Computed values

At the PBE+D3(BJ) level, MgZrO$_3$ [P4mm] shows a ΔE$_f$ of -2.81 eV atom⁻¹.
At the DFT-LDA level, zincblende GaP [F$\bar{4}$3m] shows a theoretical E$_{gap}$ of 1.37 eV. In the lab, GaP (F-43m) shows a band gap of 2.26 eV (approximate).
At the DFT (PBE) level, Ti$_4$MoN$_5$ [R$\bar{3}$m] (+1.5% [0001] uniaxial strain) shows an electronic DOS in a window of about ±0.2 eV centered on the Fermi energy of 0.422 states/eV per atom.
At the DFT (PBE) level, Ba$_2$SrZr$_3$O$_9$ [Cmmm] shows an average volume per atom of 15.1 Å³ per atom.
According to DFT-LDA, Mg2GeSiN4 [Pc] (+2.25% uniaxial strain along [100], other dimensions held) has a mean nearest-neighbour distance of 1.844 Å, a minimum first-shell distance around N of 1.746 Å and a maximum distance from N to its first-shell neighbors of 2.122 Å.
According to DFT (PBE), Li2NbPO6 [R3] (remark: doubtful) has a directionally averaged hole effective mass (harmonic mean) of 3.056 m₀.
At the PBE0@PBE level, Li$_2$SiO$_3$ [Cmc2$_1$] shows a theoretical direct band gap of 8.304 eV.
At the DFT (PBEsol) level, NaCl-type YBi shows a ρ of 8.152 g/cm3, a mean nearest-neighbour distance of 3.119 Å, a unit cell dimension a of 6.238 Å and an avg. NN distance at the Bi site (6 neighbors) of 3.119 Å. Measurements on YBi (Fm-3m) find a = 6.256 Å (NaCl type).